δ′-Ti2N (space group I4_1/amd, No. 141), Se_N defect, 1 in every 10 substituted by DFT (PBEsol) -> substitution energy 4.90 eV